First-principles data

Calculations on tetragonal Cu₃Fe [I4/mmm] (on the lattice of FeIr3) with r2SCAN+rVV10 yield a density of states within about 0.2 eV of the Fermi level of 0.490 states/eV per atom, a mean Fermi velocity of 5.289 10⁵ m/s, a spin polarisation near the Fermi level of -40.27 % and a largest spin moment on one atom of 3.347 μB. With PBEsol+SOC, we obtain for EuSe2 [Immm] a density of states within about 0.2 eV of the Fermi level of 1.049 states/eV per atom, a largest spin moment on one atom of 6.242 μB, a largest orbital moment on one atom, in size of 0.636 μB and an energy relative to the P4/nmm structure of 127.0 meV/atom. With DFT-PBEsol, we obtain for Mg4CuGa [I422] (at 6 GPa) a density of states within about 0.2 eV of the Fermi level of 0.365 states/eV per atom. With DFT-PBEsol, we obtain for orthorhombic Ni₃CrSe₂S₂ [Cmm2] a density of states within about 0.2 eV of the Fermi level of 1.018 states/eV per atom.